DFT results

amorphous InGaZnO4, O atom (bonded to 2 In, 1 Ga and 1 Zn; 2.86 Å from the defect) at an O vacancy holding one H (charge -1; as H on metal; the missing O was bonded to 2 Ga and 1 Zn; nearest metals Ga at 1.9 Å, Zn at 2.1 Å, Ga at 2.7 Å, Ga at 3.1 Å and Zn at 3.4 Å) / DFT-r2SCAN (remark: such values missed their lab check; a learned potential made the glass; it may ionize in a larger cell; metals trap two of the electrons, and in HSE06 such forms are almost never as stable as charge +1) / C_Q (e²qQ/h) of ¹⁷O 2.36 MHz / asymmetry parameter η of the electric field gradient tensor 0.53